DFT results

Task: estimate the rev-vdW-DF2 result for Ta(HN(CH3)2)N adsorbed on N-terminated ε-TaN(10-11).
Answer: shortest Ta–N bond length between adsorbate and surface 2.18 angstrom, d_min(Ta_ads-Ta_surf) 2.67 angstrom, shortest N–Ta bond length between adsorbate and surface 2.06 angstrom, maximum Ta–N bond distance in the adsorbate 2.27 angstrom and internal C-N bond length of the adsorbate 1.48 angstrom

Task: estimate the rev-vdW-DF2 result for the reaction Mo(OH)* + H* → Mo* + H2O* on Mo(321) (remark: this method puts whole depositions too far uphill).
Answer: reaction energy relative to isolated adsorbed species, without coadsorbate interactions 1.51 eV

Q: What does r²SCAN-D4//ωB97X-D3(BJ) give for the gas-phase dissociative ionization e⁻ + iPr-amd → (CH3)2CHNC(CH3)NC(CH3)2 + H⁺ + 2 e⁻ (parent molecule: the neutral radical of the N,N'-diisopropylacetamidinato ligand) (remark: not checked against measurements)?
A: The thermochemical threshold at 0 K is 15.07 eV.

Task: estimate the HSE06-D3(BJ)//r²SCAN+rVV10 result for the etch reaction 1/2 In2O3(s) + 3 HCl(g) + THF(g) → InCl3(THF)(g) + 1.5 H2O(g) of In2O3(s) (space group Ia-3) (remark: only r2SCAN+rVV10 has a lab check's verdict; the last uptake includes an O atom's return to its site).
Answer: overall reaction energy per atom removed -1.40 eV

Q: What does r²SCAN+rVV10 give for polar orthorhombic (Pca21) HfO2 ((101) film at -3% biaxial strain)?
A: The effective coordination number of hafnium is 6.8, the mean Hf bond length is 2.109 angstrom, the effective coordination number of oxygen is 3.4 and the mean O bond length is 2.108 angstrom.

Q: What does HSE06 ΔSCF on r²SCAN+rVV10 geometries give for an O atom (bonded to C and Si of the surface) of reacted atomic O (turned into CH3O (with CH3 from the slab, on Si)) on CH3-functionalized a-SiO2 with 4.1 Si-CH3 sites per nm² (coverage 0.69 per nm²) (remark: not checked against measurements; one small patch, and a learned potential made the glass; other products may be lower)?
A: The O 1s binding energy shift relative to O bonded to 2 H in gas-phase H2O is -2.67 eV.

Q: What does transition-state theory on rev-vdW-DF2//r²SCAN+rVV10 (no better than guessing on published processes) give for the initial uptake of tetraisopropoxohafnium after the inhibitor aniline (100 Pa; a layer with a one-molecule gap in each cell wherever it stays) on bare W(110) versus amorphous Si3N4 with 4.3 NH2 and 4.3 NH per nm² (precursor at 10 Pa) (remark: this method missed its lab check on sticking probabilities; first steps on ideal surfaces, not a film's selectivity; one patch of a glass that a learned potential made; the slab has a lower form; this approach missed its lab check on selectivity; uptake on W(110) may be too high)?
A: The lg of the substrate-to-substrate uptake rate ratio, W(110) divided by Si3N4, T = 150 °C is 0.1, the lg of the substrate-to-substrate uptake rate ratio, W(110) divided by Si3N4, T = 250 °C is 1.6 and the lg of the substrate-to-substrate uptake rate ratio, W(110) divided by Si3N4, T = 350 °C is 2.9.

Q: What does r²SCAN+rVV10 give for SiMe3(NEt2) adsorbed on bare W(110) (coverage 0.88 per nm², intact)?
A: The surface preparation energy (distortion to the adsorption geometry) is 0.11 eV, the deformation energy of the adsorbate is 0.54 eV, the interaction energy of the strained adsorbate and surface in the distortion/interaction analysis is -1.82 eV and the E_c^nl contribution to E_ads is -0.90 eV.

Q: What does r2SCAN give for a self-supporting film (orientation (111), thickness 1.89 nm) of Al3Sc (space group No. 221) (8 atomic layers, with 3.5 F atoms/nm² adsorbed in an ordered layer on the top face, 300 K, current along [10-1], by projection on atomic spheres)?
A: The relative contribution of adsorbed fluorine to the ballistic conductance is 0.9 %, the fraction of the ballistic conductance carried by layer 1 from the top (Al/Sc) is 14.5 %, the fraction of the ballistic conductance carried by layer 2 from the top (Al/Sc) is 13.6 %, the fraction of the ballistic conductance carried by layer 3 from the top (Al/Sc) is 10.6 %, the fraction of the ballistic conductance carried by layer 4 from the top (Al/Sc) is 10.6 % and the fraction of the ballistic conductance carried by layer 5 from the top (Al/Sc) is 10.4 %.

Q: What does r²SCAN+rVV10 on rev-vdW-DF2 geometries give for an ordered monolayer of the thiol C6H6S (R-SH → RS* + H*, R = phenyl, H* on a surface anion) on clean (001) surface of monoclinic WO3 (remark: not checked against measurements; a small difference, which magnifies errors; at one density or more, protons moved, so the layer isn't quite the equation's product)?
A: The reaction energy ΔE_r per molecule inserted into the monolayer (from 1.84 to 3.69 molecules/nm², negative if downhill) is -1.2 eV.

Task: estimate the r²SCAN-D4//ωB97X-D3(BJ) result for the dissociative attachment process e + AlHBr2 → Br⁻ + AlHBr in the gas phase (remark: not checked against measurements).
Answer: thermochemical threshold at 0 K 0.93 eV

Task: estimate the HSE06 result for substitutional OH on the S site in a freestanding 2H-MoS2 monolayer (remark: the spin is unsure; such sites, shapes and spins missed their lab check).
Answer: total spin moment, charge state -1 2 Bohr magnetons